[PET-OMat-S (machine-learned potential)] HfSc2Fe (P4/mmm): E_form = 0.0 eV per atom
[DFT-PBEsol] orthorhombic PdNiSi2 (Pmn21, no. 31): E_form = -0.6 eV per atom
[LAK] trigonal NbSiC2 (P3m1, no. 156) (remark: doubtful: it includes the strain energy of another functional's geometry): E_form = -0.1 eV per atom
[DFT (LDA)] InGa2N3 (P3m1): E_form = -0.5 eV per atom
[DFT-PBE] cubic Zn6SnPbO2 (Fm-3m, no. 225): E_form = -0.1 eV per atom
[vdW-DF-C09] orthorhombic ZrNb7N8 (Pmmm, no. 47): E_form = -1.6 eV per atom
[DFT-PBEsol] MnRhAs (P-62m) (remark: doubtful: two programs disagree under PBEsol): E_form = -0.3 eV per atom
[PW91] trigonal Ca3Zr2HfO9 (P-3m1, no. 164) (remark: doubtful: it includes the strain energy of another functional's geometry): E_form = -3.4 eV per atom